1. Zr3NiLiCuAl3 [P-62c], at 3 GPa: optB88-vdW N(E) within ~0.4 eV of EF 0.625 states/eV per atom
2. TiNbRh2Cu [Ama2], same cell size and shape as TiNbCo2Cu: r2SCAN+rVV10 N(E) within ~0.4 eV of EF 0.659 states/eV per atom